At the SCAN+rVV10 level, the (010) Mg2Ir3Zn3 surface (Amm2) (17.8 Å slab) shows a density of states within about 0.2 eV of the Fermi level of 0.527 states/eV per atom.